Computed values

| formula | space group | case | experiment | theory | remark | result |
|---|---|---|---|---|---|---|
| CsN4TaW | R-3m | (0001) facet | - | r2SCAN+rVV10 | - | surface energy 0.19 J/m² |
| BeCu4MgSi2Te8 | P-4 | (110) facet | - | r2SCAN+rVV10 | may be polar | surface energy 0.55 J/m² |
| AsC3Hf2V2 | P63/mmc | - | - | DFT (PBEsol) | - | volume 11.9 Å³ per atom |
| CdRh2S4 | Fd-3m | - | - | r2SCAN meta-GGA | - | bulk modulus 110 GPa |
| As9MnSb3SiSn5Zn5 | P1 | - | - | r2SCANh | - | density 5.40 g/cm³; energy above competing phases 32 meV/atom |
| La2Pd | C2/m | - | - | r2SCAN meta-GGA | - | formation energy -0.56 eV per atom |
| Bi2InO7Ta | Imma | - | Bi2InO7Ta (Fd-3m): band gap = 2.81 eV | HSE06 hybrid DFT | - | calculated least direct gap 3.25 eV; calculated band gap with spin-orbit coupling 2.84 eV; density 9.10 g/cm³; energy above competing phases 62 meV/atom |
| Mg3O12S2Se | Pnma | (120) facet | - | r2SCAN meta-GGA | perhaps lowered by a distortion | surface energy 0.77 J/m² |
| Co2GeSe | Pmn21 | (101) facet | - | r2SCAN+rVV10 | - | surface energy 1.11 J/m² |
| As4CaGe3Ni12 | P-6 | - | - | DFT (PBEsol) | - | volume 13.6 Å³ per atom |
| N6Sn4Zr9 | R-3m | - | - | r2SCAN meta-GGA | - | magnetic moment 0.00 μB per atom |
| Co3Ni2Pt | C2 | (001) surface | - | r2SCAN meta-GGA | - | work function 5.06 eV |
| Eu3GaO | P4/mbm | - | - | r2SCAN meta-GGA | - | volume 24.3 Å³ per atom |
| Mg5N2Te2 | Pbam | - | - | HSE06 with spin-orbit coupling | - | excess of the least direct gap over the band gap by HSE06 with spin-orbit coupling 0.00 eV; narrowing of HSE06's band gap by spin-orbit coupling 0.14 eV |
| N6Pb2Sr7Ta2 | C2 | - | - | HSE06 hybrid DFT | - | calculated band gap 0.66 eV |
| AgAs2LaMg | P3m1 | hydrogen at an interstitial site | - | r2SCAN+rVV10, against HSE06's band edges | - | defect's donor level, below the conduction-band bottom 0.99 eV; defect's acceptor level, above the valence-band top 0.17 eV; defect's deepest level, from the nearer band edge 0.17 eV; formation energy of interstitial H⁺ at the valence-band top 1.35 eV |
| Al8B4C3 | R-3c | - | - | r2SCAN meta-GGA | - | formation energy -0.09 eV per atom |
| Ga12O30SiSn5 | Amm2 | - | - | r2SCANh | - | volume 11.6 Å³ per atom |
| Ga2Mo3O12 | Pbcn | - | - | HSE06 hybrid DFT | - | volume 16.2 Å³ per atom |
| ordered Ni4Ga0.5Al0.5 | P63/mmc | hydrogen at an interstitial site | - | r2SCAN meta-GGA | - | binding energy of one added H atom 0.17 eV; volume that one added H atom takes up 2.0 Å³; change of the cell's net moment with one H atom added -1.1 μB; net moment lost on adding one H atom 1.10 μB |
| BaLaPt4Y2 | Pmmn | - | - | r2SCAN meta-GGA | - | volume 24.8 Å³ per atom |
| F6PdZn | R-3 | (01-12) facet | - | HSE06, as a correction to r2SCAN+rVV10 | - | ionisation energy by HSE06 11.02 eV; electron affinity by HSE06 at the most stable face 7.09 eV |
| In4Mo5Nb7O24 | Pm | - | - | r2SCAN meta-GGA | - | calculated band gap 0.00 eV |
| Be4PoSe3 | Pm | - | - | r2SCAN+rVV10 | - | bulk modulus 72 GPa |